DFT results

We ran DFT (r2SCAN) on RbBaBiO4 in #107 and found that its ⟨q_Bader⟩(Rb) is 0.83 e, its ⟨q_Bader⟩(Ba) is 1.60 e, its ⟨q_Bader⟩(Bi) is 2.54 e and its ⟨q_Bader⟩(O) is -1.24 e.
When La2NbPt3Si4 in #115 is calculated with DFT (r2SCAN), the magnitude of CQ(Nb) is 10.0 MHz and the frequency of the uppermost Nb NQR line is 1.67 MHz.